First-principles data

[r²SCAN] Fe4Ir5Ga in P4/mmm, tetragonal: orbital-resolved DOS at EF for Fe 3d (eV⁻¹ per Fe atom) = 0.29, orbital-resolved DOS at EF for Ir 5d (eV⁻¹ per Ir atom) = 0.25, orbital-resolved DOS at EF for Ga 4s (eV⁻¹ per Ga atom) = 0.004, orbital-resolved DOS at EF for Ga 4p (eV⁻¹ per Ga atom) = 0.018
[r2SCAN+U] GdMnTeO6 in C2/c, monoclinic: mean Gd spin magnetic moment including the spin polarization it induces = 7 Bohr magnetons, mean Mn spin magnetic moment including the spin polarization it induces = 4 Bohr magnetons
[r2SCAN+rVV10] C5H9NO2 in P2_12_12_1, orthorhombic: mean Bader basin volume V_Bader of C = 7.5 Å^3, mean Bader basin volume V_Bader of H = 5.6 Å^3, mean Bader basin volume V_Bader of O = 15.6 Å^3, mean Bader basin volume V_Bader of N = 17.6 Å^3
[r2SCAN+rVV10] CaBiInCl6 in P-31c: V/N = 32 Å3/atom
[r2SCAN+rVV10] K3PaU3S8 in R-3m, rhombohedral: calculated band gap in the semiconducting spin channel = 3.21 eV
[r²SCAN] Sc2MnGe2 in P4/mbm: ε′(633 nm) = 4.4, absorptive part ε2 of the complex permittivity for 633 nm light = 13
[r²SCAN] ZrRh3Ge2 in P6_3/mmc, hexagonal: Zr 4d orbital occupancy per atom = 2.8, centre of gravity of the occupied Zr 4d states with respect to the Fermi energy = -2.92 eV, Rh 4d orbital occupancy per atom = 8.3, centre of gravity of the occupied Rh 4d states with respect to the Fermi energy = -3.18 eV, Ge 4s orbital occupancy per atom = 1.3, centre of gravity of the occupied Ge 4s states with respect to the Fermi energy = -9.81 eV
[r²SCAN] Y2Mn2C3 in C2/m, monoclinic: largest spin magnetic moment in an atom-centered sphere = 1.54 Bohr magnetons
[HSE06] Cs2V4O9 in I-42d, tetragonal: calculated bandgap energy = 3.8 eV
[r²SCAN] Y2MgAu in P4/mmm, tetragonal: calculated bandgap energy = 0.0 eV
[r²SCAN] PdPt4Cu4 in I4/mmm, tetragonal: mean interband ε″ (800–2500 nm) = 53
[r²SCAN] Sc2Rh3Ga2 in C2/m, monoclinic: unscreened intraband plasma energy = 3.64 eV, minimum principal-axis bare plasma energy ħω_p,min = 3.26 eV, energy of the lowest plasmon mode = 12.55 eV, fraction of incident sunlight absorbed by an opaque specimen = 48 %, light transmittance τv of a 10 nm layer = 29 %, bandwidth of hyperbolic dispersion = 0.00 eV
[r²SCAN] Y4Ga2Si5 in P2/m, monoclinic: EFG Vzz (Ga) = 1.78 ×10²¹ V/m², quadrupole asymmetry parameter for gallium = 0.29, abs(CQ) for Ga = 7.36 MHz, frequency of the uppermost Ga NQR line = 3.73 MHz
[r²SCAN] CuAu4Ga2 in R-3m, rhombohedral: ρ × λ (worst axis) = 13.7 ×10⁻¹⁶ Ω m²
[r²SCAN] Sc5SiS5 in C2/m, monoclinic: interband imaginary permittivity ε″ at 0.5 eV = 3.7, interband imaginary permittivity ε″ at 0.75 eV = 2.8, interband imaginary permittivity ε″ at 1 eV = 3.0, interband imaginary permittivity ε″ at 1.25 eV = 4.1, interband imaginary permittivity ε″ at 1.5 eV = 6.6, interband imaginary permittivity ε″ at 2 eV = 6.6
[r2SCAN+rVV10] Ba4TeSeS2 in P2/m, monoclinic: effective electron mass in the b direction = 0.43 m₀, effective mass of conduction electrons along a direction inclined 2° to the reciprocal lattice vector a* = 0.44 m₀, electron effective mass me* at 2° from c = 0.45 m₀
[r²SCAN] Ca2NiPt4Ga3 in P-4m2 (remark: metallic, and in good metals electrons carry most of the heat): bulk/shear modulus ratio = 3.52, compressional wave velocity = 4.04 km s⁻¹, transverse sound velocity = 1.84 km s⁻¹, Debye-averaged speed of sound = 2.07 km s⁻¹, θ_Debye = 235 K, lower limit of lattice thermal conductivity = 0.62 W/m·K
[r²SCAN] ZnCrTiS4 in Imma: d ln μ/d ln V of the magnetic moment μ = 0.58, inverse volume compressibility = 90.2 GPa
[r²SCAN] Pd8CuAg2 in C2/m, monoclinic: ρ × λ (worst axis) = 14.3 ×10⁻¹⁶ Ω m², transport spin polarization = 27 %
[r2SCAN+U] La4Ni3FeO12 in P-1: orbital-resolved DOS at EF for La 5d (eV⁻¹ per La atom) = 0.005, orbital-resolved DOS at EF for La 4f (eV⁻¹ per La atom) = 0.005, orbital-resolved DOS at EF for Ni 3d (eV⁻¹ per Ni atom) = 0.16, orbital-resolved DOS at EF for Fe 3d (eV⁻¹ per Fe atom) = 0.17, orbital-resolved DOS at EF for O 2p (eV⁻¹ per O atom) = 0.13
[r²SCAN] RuAl5 in I4/mcm, tetragonal: unscreened intraband plasma energy = 3.55 eV, energy of the lowest plasmon mode = 17.95 eV, fraction of incident sunlight absorbed by an opaque specimen = 47 %, light transmittance τv of a 10 nm layer = 22 %, bandwidth of hyperbolic dispersion = 0.00 eV, mean interband ε″ (800–2500 nm) = 25
[r2SCAN+U] LuFe2O4 in C2/m, monoclinic: g(EF) = 0.15 per eV per atom
[r²SCAN] Sc2CoIr3Si4 in P-4m2, tetragonal: interband imaginary permittivity ε″ at 0.5 eV = 63, interband imaginary permittivity ε″ at 0.75 eV = 58, interband imaginary permittivity ε″ at 1 eV = 33, interband imaginary permittivity ε″ at 1.25 eV = 34, interband imaginary permittivity ε″ at 1.5 eV = 22, interband imaginary permittivity ε″ at 2 eV = 15
[r2SCAN+U] Co8O2(AsO6)(AsO4)2 in C2/m, monoclinic: O 2p orbital occupancy per atom = 5.1, occupied O 2p band centre relative to the VBM = -3.90 eV